First-principles data

monoclinic AgB₄O₆F in C2 by r2SCAN meta-GGA => fluorine 2p occupation number per atom 5.6, F 2p-band center vs. VBM (occupied states) -4.11 eV